DFT results

With r²SCAN, we obtain for Pt7Si4 in No. 215 a crystallographic density Dx of 13.70 g/cm3, a cohesive energy Ec of 5.99 eV per atom and a density of states at the Fermi level of 0.335 per eV per atom.